Computed values

crystal, symmetry, functional, formation energy [eV/atom]
SnBeS2, P4mm, vdW-DF-cx, -0.38
NaIn2, I4/mmm, DFT-PBEsol, -0.12